Calculated properties

## Ga2Al3 (R-3m), Pb substituting for Al (next to 6 Al and 6 Ga), 1 in 21
r2SCAN+SOC results
D(E) averaged from about 0.4 eV below to about 0.4 eV above EF: 0.353 states/eV per atom

## MgZr5In6 (P-1), Sc substituting for Zr (next to 8 In, 1 Mg and 3 Zr), 1 in 10
PBEsol results
D(E) averaged from about 0.4 eV below to about 0.4 eV above EF: 0.614 states/eV per atom

## Hf2Pt9Ga (P4/mmm), neutral Ga_Pt (site 2 of 4), 24-site supercell
r2SCAN results
D(E) averaged from about 0.4 eV below to about 0.4 eV above EF: 0.268 states/eV per atom

## NbW3Se8 (Pmm2), Cl_Se (site 2 of 4), sublattice concentration 1/16
rev-vdW-DF2 results
D(E) averaged from about 0.4 eV below to about 0.4 eV above EF: 0.323 states/eV per atom

## Hf2Ge (I4/mcm), Na_Hf, sublattice concentration 1/16
r2SCAN results
D(E) averaged from about 0.4 eV below to about 0.4 eV above EF: 0.549 states/eV per atom

## Zr3Ru4Ga (R-3m)
HSE06 results
D(E) averaged from about 0.4 eV below to about 0.4 eV above EF: 0.317 states/eV per atom

## Mo2VSnS8 (P3m1), Bi_Mo (site 1 of 2), sublattice concentration 1/6
r2SCAN results
D(E) averaged from about 0.4 eV below to about 0.4 eV above EF: 0.206 states/eV per atom
electron spin polarization in an energy window around EF: 9.90 %
maximum atom-resolved spin moment: 1.134 Bohr magnetons

## Au5Ag4In2 (Pbam)
TASK results
D(E) averaged from about 0.4 eV below to about 0.4 eV above EF: 0.258 states/eV per atom

## MgLa2Pd2 (P4/mbm), neutral La vacancy, 30-atom cell
r2SCAN results
D(E) averaged from about 0.4 eV below to about 0.4 eV above EF: 0.641 states/eV per atom

## 1T-VS2, Al_V, 25% Al-doped
rVV10 results
D(E) averaged from about 0.4 eV below to about 0.4 eV above EF: 0.595 states/eV per atom
electron spin polarization in an energy window around EF: 52.95 %
net magnetic moment of the simulation cell (spin only): 1.99 Bohr magnetons
maximum atom-resolved spin moment: 0.740 Bohr magnetons

## Zr3Co3Zn2Hg (Amm2)
HSE06 results
remark: doubtful: the cell isn't fully relaxed
D(E) averaged from about 0.4 eV below to about 0.4 eV above EF: 0.448 states/eV per atom
electron spin polarization in an energy window around EF: 16.07 %
maximum atom-resolved spin moment: 1.956 Bohr magnetons
excess enthalpy over a mechanical mixture of P-62m ZrCoZn and P-62m ZrCoHg: -151.8 meV/atom

## NbNi2Al5 (C2/m), Fe substituting for Ni, 1 in 8
optB86b-vdW results
D(E) averaged from about 0.4 eV below to about 0.4 eV above EF: 0.315 states/eV per atom